HISS gives the oxygen vacancy with adjacent nitrogen substitution (2 N for 2 O) close to the interface of amorphous SiO₂ on amorphous InGaZnO₄ (model 2) (within non-crystalline InGaZnO₄, 2.3 Å from interface no. 1) (remark: one site in one model; a metastable level in HSE06; the glass itself may hold the carrier; includes a wider rearrangement of the stack; an unsure charge correction; its depth differs with its charge; the same calculation in HSE06 missed its lab check) a transition level above valence band of amorphous InGaZnO4 (+3/+2) of 2.90 eV.
RPBE//r2SCAN+rVV10 predicts that the reaction SnCl4(g) → SnCl3* + Cl* (dissociative adsorption) at the two atoms of one dimer (bare Si and bare Si) on otherwise H-passivated Si(001)-2×1 surface (2.36 nm² surface cell) (remark: not checked against measurements) has a reaction energy (from the separated reactants to the product) of -2.22 eV.
r2SCAN predicts that H trapped at a vacancy of N in V₂N (space group P-31m) (symmetry-distinct N site of lowest energy, H–V coordination number 6, vacancy creation included, H₂ gas and elemental N as reservoirs) (remark: not checked against measurements) has a solution energy (without zero-point energy) of 2.94 eV and a solution energy (with zero-point energy) of 2.99 eV.
HSE06 on r2SCAN geometries gives an O atom (bonded to 1 In, 1 Ga and 2 Zn; to 1 Ga and 2 Zn without the defect; 3.34 Å from the defect) at interstitial H (charge -1; as a hydroxyl; nearest metals Zn at 2.2 Å, In at 2.5 Å, In at 2.6 Å, Ga at 2.7 Å and Zn at 2.7 Å) in amorphous In-Ga-Zn oxide (In:Ga:Zn = 2:2:1) (remark: such values missed their lab check; a learned potential made the glass; metals trap two of the electrons, and in HSE06 such forms are almost never as stable as charge +1; includes a lasting rearrangement of the glass) a quadrupole coupling C_Q of ¹⁷O of 3.70 MHz.
optB88-vdW//rev-vdW-DF2 gives the reaction cyclo[CH2CH2CH2CH2CH2CH2]* → cyclo[CH2CH2CH2CH2CH2CH]* + H* on Si-terminated TiSi(210) (axes b < c < a) (remark: not checked against measurements) a reaction energy (each species adsorbed separately) of 0.48 eV.
PBEsol on HSE06 geometries predicts that a gallium-for-silicon substitution neighboring a nitrogen-for-oxygen substitution in low quartz (SiO₂) (charge +1, spin 1/2, about C1 symmetry, nucleus: O with 2 Si at 1.58 to 1.61 Å, 3.55 Å from the atom with the most spin) has an isotropic ¹⁷O hyperfine coupling a of -1.02 MHz, an axial ¹⁷O hyperfine coupling b (A∥ = a + 2b) of -2.79 MHz, a quadrupole coupling eQVzz/h of ¹⁷O of -4.93 MHz and a net spin on the atom (in its Voronoi cell) of 0.015 electrons.
r2SCAN-D4//ωB97X-D3(BJ) gives the gas-phase dissociation C2H3F → CH2=CF + H (parent molecule: fluoroethylene) (remark: not checked against measurements) a bond dissociation energy at 0 K of 4.54 eV.
ωB97M-V/SMD//B3LYP-D4 predicts that the aqueous cleavage of the Si-O bond of Si(OSiH3)2(OH)-OSiH3 (a cluster model of SiO2) by water (helped by ethylenediamine) (3 further explicit waters, etchant at 1 mol/L, associative path) (remark: this method missed its lab check) has a gas-phase electronic part of the Gibbs energy barrier at 25 °C of -9.8 kJ/mol, a continuum solvation part of the Gibbs energy barrier at 25 °C of -14.4 kJ/mol, a zero-point part of the Gibbs energy barrier at 25 °C of 7.0 kJ/mol, a thermal enthalpy part of the Gibbs energy barrier at 25 °C of -4.7 kJ/mol and an entropic (-TΔS) part of the Gibbs energy barrier at 25 °C of 70.1 kJ/mol.
HSE06+rVV10 on r2SCAN+rVV10 geometries gives Li single atom + V_Se(top) in free-standing 1T-HfSe₂ monolayer (remark: not checked against measurements; may not be converged; a trap on the path costs more to leave) a barrier to pass through the sheet from where it lands (from above) of 1.55 eV and a barrier to pass through the sheet from where it lands (from below) of 1.68 eV.
scalar-relativistic r2SCAN predicts that an isolated pair of neutral Mn and Cu atoms (lowest electronic state found) has a highest occupied orbital energy (1.2 Å apart) of -3.99 eV, a highest occupied orbital energy (1.3 Å apart) of -3.89 eV, a highest occupied orbital energy (1.4 Å apart) of -3.79 eV, a highest occupied orbital energy (1.5 Å apart) of -3.86 eV, a highest occupied orbital energy (1.6 Å apart) of -3.92 eV and a highest occupied orbital energy (1.8 Å apart) of -4.03 eV.
scalar-relativistic r2SCAN gives an isolated pair of neutral Sc and Te atoms (lowest electronic state found) a highest occupied orbital energy (0.6 Å apart) of -3.35 eV, a highest occupied orbital energy (0.7 Å apart) of -3.56 eV, a highest occupied orbital energy (0.8 Å apart) of -3.99 eV, a highest occupied orbital energy (0.9 Å apart) of -4.99 eV, a highest occupied orbital energy (1 Å apart) of -3.65 eV and a highest occupied orbital energy (1.1 Å apart) of -3.72 eV.
r2SCAN gives a Ga atom (bonded to 4 O; 2.44 Å from the defect) at an O vacancy holding one H (charge -1; as H on metal; the missing O was bonded to 2 Ga and 2 Zn; nearest metals Ga at 1.1 Å, Ga at 1.7 Å, Zn at 2.5 Å, Ga at 3.2 Å and Zn at 3.4 Å) in a-GaZnO (Ga:Zn = 2:1) (remark: such values missed their lab check; a learned potential made the glass; metals trap two of the electrons, and in HSE06 such forms are almost never as stable as charge +1; includes a lasting rearrangement of the glass) a quadrupole coupling C_Q of ⁷¹Ga of 21.2 MHz and a field-gradient asymmetry η of 0.61.